rock-salt ZrN in #225, +1% biaxial strain in the (001) plane / DFT (PBE) / near-Fermi-level density of states (DOS, window half-width ≈ 0.2 eV) 0.347 states/eV per atom / mean Fermi speed 9.795 10⁵ m/s / energy difference ΔE with respect to the unstrained lattice 4.199 meV per atom / average in-plane stress (tensile positive) 5.605 GPa